[LAK on r2SCAN geometries] a-InGaZnO4, In atom (neighbours O at 2.06, 2.10, 2.10, 2.18 and 2.21 Å; nearest metal In at 3.17 Å; 4.57 Å from the defect) at an O vacancy (charge +1; the missing O was bonded to 2 In and 1 Ga; nearest metals In at 1.9 Å, In at 2.0 Å, Ga at 2.6 Å, Ga at 2.7 Å and In at 3.5 Å) (remark: not checked against measurements; a learned potential made the glass; the isotropic part lacks core polarization): ¹¹⁵In Fermi contact hyperfine coupling = 25.4 MHz, principal hyperfine parameter Aii of ¹¹⁵In (smallest in magnitude) = 24.6 MHz, second-strongest principal hyperfine coupling to the indium-115 nucleus = 24.8 MHz, largest-magnitude principal value of the ¹¹⁵In hyperfine tensor = 27.0 MHz